Calculated properties

Within DD-PBE0 on HSE06 geometries, ruthenium substituting for gallium (Ru_Ga) in GaN (charge -1, spin 2, about Cs symmetry, nucleus: Ga with 4 N at 1.90 to 1.96 Å, 3.24 Å from the atom with the most spin, mean of 2 alike) (remark: the ground state is unsure; the isotropic part lacks core polarization) is found to have an isotropic hyperfine parameter a(⁶⁹Ga) of 3.99 MHz and a b(⁶⁹Ga) (axial hf term, A∥ = a + 2b) of -0.57 MHz.